Calculated properties

* Be2SnSiP4 [Pmn21]: an optimally tuned hybrid with spin-orbit coupling theoretical VBM–CBM gap 1.37 eV
* Ni2MoO6 [P-31m]: r²SCAN+U mean atomic volume 9.7 Å^3/atom